Computed values

We ran HSE06 on r2SCAN geometries on a Zn atom (bonded to 5 O; 3.80 Å from the defect) at an O vacancy holding one H (charge -1; as H on metal; the missing O was bonded to 2 Ga and 1 Zn; nearest metals Ga at 1.8 Å, Ga at 1.8 Å, Zn at 2.4 Å, Zn at 3.0 Å and Zn at 3.3 Å) in amorphous Ga-Zn-O with Ga:Zn = 1:1 (remark: such values missed their lab check; a learned potential made the glass; metals trap two of the electrons) and found that its ⁶⁷Zn NQCC (C_Q) is -32.0 MHz.
We ran HSE06 on r2SCAN geometries on a Zn atom (bonded to 4 O; 3.00 Å from the defect) at an O vacancy with one H 2.1 Å away (charge -1; as H on metal; the missing O was bonded to 1 Ga and 2 Zn; the metals nearest to the vacant site are Ga at 1.4 Å, Zn at 1.7 Å, Zn at 1.7 Å, Zn at 2.9 Å and Ga at 3.2 Å) in amorphous Ga-Zn oxide (Ga:Zn = 1:5) (remark: such values missed their lab check; a learned potential made the glass; metals trap two of the electrons, and in HSE06 such forms are almost never as stable as charge +1; the sign means little, as η is near 1) and found that its ⁶⁷Zn NQCC (C_Q) is 20.4 MHz.
We ran r2SCAN on a Zn atom (bonded to 4 O; 2.85 Å from the defect) at interstitial H (charge -1; as H on metal; nearest metals Zn at 1.7 Å, In at 1.9 Å, In at 2.8 Å, Zn at 2.8 Å and Zn at 2.9 Å) in amorphous In-Zn-O with In:Zn = 1:5 (remark: such values missed their lab check; a learned potential made the glass; usually not the lowest form at this charge) and found that its ⁶⁷Zn NQCC (C_Q) is -19.8 MHz and its η (EFG) is 0.85.
When a Zn atom (bonded to 4 O; 2.34 Å from the defect) at interstitial H (charge -1; as a hydroxyl; nearest metals Zn at 2.3 Å, Zn at 2.4 Å, Zn at 2.4 Å, Zn at 2.7 Å and Ga at 2.9 Å) in amorphous Ga-Zn oxide (Ga:Zn = 1:2) is calculated with LAK on r2SCAN geometries (remark: such values missed their lab check; a learned potential made the glass; it may ionize in a larger cell; metals trap two of the electrons, and in HSE06 such forms are almost never as stable as charge +1; includes a lasting rearrangement of the glass), the ⁶⁷Zn NQCC (C_Q) is 19.4 MHz.